First-principles data

compound, case, functional, remark, maximum restoring force on the departing fragment [eV/Å], upward displacement of the departing fragment at the peak retarding force [angstrom]
reconstruction of clean monoclinic HfO2(001) in which 2 Br were then put in place of O at 0.9 per nm², "recoil ejection of HfBr from the surface, kick along the outward normal to the group HfBr as a whole with ligands that it shared with its neighbours, which has 4 Hf-O and 1 Hf-Br bonds to the surface and whose Hf lies 1.93 Å below the highest atom, 1.06 nm² cell at 0 K, one trajectory after a recoil of 22.05 eV, the departing fragment being the kicked atoms with any ligands that hung on them, less any that have broken away", r²SCAN molecular dynamics, -, 5.91, 1.55
"initially bare Al(110), then modified (added Cl: 13.3 per nm²)", "recoil ejection of AlCl from the surface, kick along the outward normal to the group fragment of 1 Al and 1 Cl as a whole with ligands that it shared with its neighbours, which has 6 Al-Al and 1 Cl-Al bonds to the surface and whose Al lies 5.69 Å below the highest atom, 0.90 nm² cell at 0 K, one trajectory after a recoil of 6.039 eV, the departing fragment being the kicked atoms with any ligands that hung on them, less any that have broken away", r²SCAN molecular dynamics, "may be off, as the trajectory didn't conserve energy well", 3.43, 1.25
"fluorinated α-Al2O3(0001), with 15.3 bridging F per nm², then modified (O replaced by 2 F: 2.9 per nm²)", "recoil ejection of AlF from the surface, single trajectory, 6.767 eV kick to the whole AlF group along the outward normal (5 Al-F surface bonds, Al 1.35 Å below the topmost atom), 1.37 nm² cell at 0 K, fragment taken as the kicked atoms with the ligands they carried, less any lost on the way", r²SCAN molecular dynamics, "may be off, as the trajectory didn't conserve energy well", 4.83, 1.15